{"formula": "wurtzite-stannite copper zinc germanium sulfide", "xc": "harmonic phonons in HSE06 (as a correction to r2SCAN's)", "root-mean-square displacement of Ge along one axis at 298 K by HSE06 [Å]": 0.0828, "mean frequency of Ge's vibrations by HSE06 [cm⁻¹]": 213}